DFT results

Within DFT (r2SCAN), P segregated at the Σ9 (221)[11̄0] symmetric tilt grain boundary in fcc Ir (area per solute atom of 0.89 nm²) (remark: not checked against measurements) is found to have a solute energy at the fracture surface, left in place after cleavage, relative to substitutional solution in bulk Ir (negative = segregates) of -3.55 eV.